Simulation summary

scalar-relativistic Hartree-Fock predicts that an isolated pair of neutral As and Cs atoms (lowest electronic state found, classical scattering by the repulsive part of the potential, by centre-of-mass energy) (remark: not checked against measurements) has a momentum-transfer cross section (at 100 eV) of 5.38 Å², a momentum-transfer cross section (at 300 eV) of 3.26 Å², a momentum-transfer cross section (at 1000 eV) of 1.77 Å² and a momentum-transfer cross section (at 3000 eV) of 0.921 Å².

scalar-relativistic MP2 gives an isolated pair of neutral Si and Cr atoms (lowest electronic state found, classical scattering by the repulsive part of the potential, by centre-of-mass energy) (remark: not checked against measurements) a momentum-transfer cross section (at 100 eV) of 3.01 Å².

scalar-relativistic r2SCAN gives a single gas-phase pair of neutral Hf and Ta atoms (energy: CM frame, scattering: classical, potential: repulsive part, state: lowest found) (remark: not checked against measurements) a momentum-transfer cross section (at 100 eV) of 4.98 Å², a momentum-transfer cross section (at 300 eV) of 3.39 Å², a momentum-transfer cross section (at 1000 eV) of 2.07 Å² and a momentum-transfer cross section (at 3000 eV) of 1.24 Å².

scalar-relativistic LDA predicts that a single gas-phase pair of neutral V and Cu atoms (energy: CM frame, scattering: classical, potential: repulsive part, state: lowest found) (remark: not checked against measurements) has a momentum-transfer cross section (at 100 eV) of 3.15 Å², a momentum-transfer cross section (at 300 eV) of 1.94 Å², a momentum-transfer cross section (at 1000 eV) of 1.03 Å² and a momentum-transfer cross section (at 3000 eV) of 0.541 Å².

scalar-relativistic CCSD(T) predicts that a single gas-phase pair of neutral S and Lu atoms (energy: CM frame, scattering: classical, potential: repulsive part, state: lowest found) (remark: not checked against measurements; less sure, as one determinant describes the pair poorly) has a momentum-transfer cross section (at 100 eV) of 4.01 Å², a momentum-transfer cross section (at 300 eV) of 2.47 Å² and a momentum-transfer cross section (at 1000 eV) of 1.30 Å².

scalar-relativistic PBE0 predicts that a single gas-phase pair of neutral H and Se atoms (energy: CM frame, scattering: classical, potential: repulsive part, state: lowest found) (remark: not checked against measurements) has a momentum-transfer cross section (at 100 eV) of 0.909 Å², a momentum-transfer cross section (at 300 eV) of 0.394 Å², a momentum-transfer cross section (at 1000 eV) of 0.138 Å² and a momentum-transfer cross section (at 3000 eV) of 0.0438 Å².

scalar-relativistic ωB97M-V gives a single gas-phase pair of neutral Zr and Au atoms (energy: CM frame, scattering: classical, potential: repulsive part, state: lowest found) (remark: not checked against measurements) a momentum-transfer cross section (at 100 eV) of 5.15 Å², a momentum-transfer cross section (at 300 eV) of 3.39 Å², a momentum-transfer cross section (at 1000 eV) of 1.99 Å² and a momentum-transfer cross section (at 3000 eV) of 1.11 Å².

scalar-relativistic r2SCAN predicts that a single gas-phase pair of neutral Ne and Sc atoms (energy: CM frame, scattering: classical, potential: repulsive part, state: lowest found) (remark: not checked against measurements) has a momentum-transfer cross section (at 100 eV) of 2.58 Å², a momentum-transfer cross section (at 300 eV) of 1.37 Å², a momentum-transfer cross section (at 1000 eV) of 0.654 Å² and a momentum-transfer cross section (at 3000 eV) of 0.271 Å².

scalar-relativistic r2SCAN gives a single gas-phase pair of neutral Ca and Sn atoms (energy: CM frame, scattering: classical, potential: repulsive part, state: lowest found) (remark: not checked against measurements) a momentum-transfer cross section (at 100 eV) of 4.69 Å², a momentum-transfer cross section (at 300 eV) of 2.76 Å², a momentum-transfer cross section (at 1000 eV) of 1.42 Å² and a momentum-transfer cross section (at 3000 eV) of 0.708 Å².

scalar-relativistic ωB97M-V gives a single gas-phase pair of neutral Li and Si atoms (energy: CM frame, scattering: classical, potential: repulsive part, state: lowest found) (remark: not checked against measurements) a momentum-transfer cross section (at 100 eV) of 1.36 Å², a momentum-transfer cross section (at 300 eV) of 0.649 Å², a momentum-transfer cross section (at 1000 eV) of 0.219 Å² and a momentum-transfer cross section (at 3000 eV) of 0.0659 Å².

scalar-relativistic PBE0 gives an isolated pair of neutral He and Mn atoms (lowest electronic state found, classical scattering by the repulsive part of the potential, by centre-of-mass energy) (remark: not checked against measurements) a momentum-transfer cross section (at 100 eV) of 1.19 Å², a momentum-transfer cross section (at 300 eV) of 0.562 Å², a momentum-transfer cross section (at 1000 eV) of 0.220 Å² and a momentum-transfer cross section (at 3000 eV) of 0.0742 Å².

scalar-relativistic PBE0 gives a single gas-phase pair of neutral Cl and Sn atoms (energy: CM frame, scattering: classical, potential: repulsive part, state: lowest found) (remark: not checked against measurements) a momentum-transfer cross section (at 100 eV) of 4.33 Å², a momentum-transfer cross section (at 300 eV) of 2.57 Å², a momentum-transfer cross section (at 1000 eV) of 1.35 Å² and a momentum-transfer cross section (at 3000 eV) of 0.652 Å².